DFT results

crystal; space group; method; remark; result
RbKAgBi; Amm2; r²SCAN+rVV10; -; "C44 3.0 GPa; C55 16.0 GPa; C66 6.4 GPa"
SrFeZr2N4; Cmcm; DFT (r2SCAN); -; maximum local spin magnetic moment μ_spin within a sphere 2.79 μ_B
SrCaZn4; Imm2; DFT (r2SCAN); -; "reflection dip wavelength λ_dip 700 nm; dip reflectivity R_dip 58 %"
La2Pd4ZnAs3; P-4m2; DFT (r2SCAN); metallic, and in good metals electrons carry most of the heat; "K/μ 3.30; longitudinal speed of sound 4.32 km s⁻¹; shear-wave speed c_s 2.01 km s⁻¹; mean acoustic wave velocity 2.26 km s⁻¹; Debye temperature 251 K; minimum phonon thermal conductivity 0.64 W/(m·K)"
TlHg2MoF6; Immm; hybrid DFT (HSE06); -; calculated direct gap E_g^dir 1.74 eV
FeCu2Al4; R-3m; DFT (r2SCAN); -; "C11 242 GPa; C12 75.0 GPa; C13 45.0 GPa; C33 270 GPa; C44 76.1 GPa; C14 -14.6 GPa"
Hf4Rh5Pt; C2/m; DFT (r2SCAN); -; electronic density of states at the Fermi level N(E_F) 0.32 per eV per atom
CsZn2ScBr8; R-3; r²SCAN+rVV10 shifted to the HSE06 gap; -; "long-wavelength refractive index 1.91; ε_∞ 3.65; optical constant n at 589 nm 1.97; long-wavelength refractive-index anisotropy 0.008; birefringence Δn at 589 nm 0.010; V-number 22"
La5Pt2Sn; I4/mcm; DFT (r2SCAN); -; "average Bader volume per La atom 26.2 Å^3; average Bader volume per Pt atom 32.5 Å^3; average Bader volume per Sn atom 43.9 Å^3"
TlBa2Cu2CmO7; Pmm2; DFT (r2SCAN); -; E(VB) − E(VB−1) in the spin channel of the valence-band maximum 0.12 eV
Bi3In4S10; P-1; DFT (r2SCAN); -; "effective mass of holes at 9° to the a-axis 0.86 m_0; hole effective mass at 14° from the normal to the ac plane 3.4 m_0; m_h at 14° to [001] 6.9 m_0"
GaMoSbO6; P42nm; DFT (r2SCAN); -; ρ_calc 6.42 g/cm³
Ru2Al9; P21/c; DFT (r2SCAN); -; "electric field gradient V_zz at Ru -2.13 ×10²¹ V/m²; EFG asymmetry (Ru) 0.42; modulus of the ruthenium nuclear quadrupole coupling e²Qq/h 23.6 MHz; highest pure quadrupole resonance frequency of ruthenium 6.87 MHz"
Sr3Au4Zn4; Immm; DFT (r2SCAN); -; "real permittivity ε′ at 633 nm -11; ε″(633 nm) 12"
Pd2HfF8; C2/m; DFT (r2SCAN); -; formation enthalpy -2.55 eV/atom
Hf4ZnC2N; R-3m; DFT (r2SCAN); -; calculated band gap in the presence of spin-orbit coupling 0.00 eV